HSEsol predicts that tetragonal Ru4 Sc3 V1 (space group P4/mmm) has a density of electronic states g(E) within roughly 0.4 eV on either side of the Fermi level of 0.335 states/eV per atom.

r2SCAN meta-GGA gives an Ag atom occupying a Mg lattice site (Ag_Mg) in tetragonal Ca1 In1 Mg1 (space group I4/mmm) (substitution level 1/10) a density of electronic states g(E) within roughly 0.4 eV on either side of the Fermi level of 0.573 states/eV per atom.

HSE06 hybrid DFT predicts that monoclinic Ge9 Si2 Sn5 (space group Cm) has a density of electronic states g(E) within roughly 0.4 eV on either side of the Fermi level of 0.050 states/eV per atom.

r2SCAN meta-GGA gives a Pb atom occupying a Mg lattice site (Pb_Mg) in cubic Ag1 Mg1 Sr2 (space group Fm-3m) (substitution level 1/8) a density of electronic states g(E) within roughly 0.4 eV on either side of the Fermi level of 0.748 states/eV per atom.

SOGGA predicts that a neutral Al-on-Ga antisite (site 3 of 4) in Ca2Ga5Al3 (space group P-4m2) (30-atom cell) has a density of electronic states g(E) within roughly 0.4 eV on either side of the Fermi level of 0.275 states/eV per atom.

DFT-LDA gives In3NSb2 (space group I-4m2) a density of electronic states g(E) within roughly 0.4 eV on either side of the Fermi level of 0.283 states/eV per atom.

r2SCAN+SOC predicts that rhombohedral Al6 Ga3 Zn2 (space group R-3m) has a density of electronic states g(E) within roughly 0.4 eV on either side of the Fermi level of 0.338 states/eV per atom.

r2SCAN+SOC predicts that monoclinic Nb4 S2 Se2 Ta1 (space group C2/m) has a density of electronic states g(E) within roughly 0.4 eV on either side of the Fermi level of 0.491 states/eV per atom.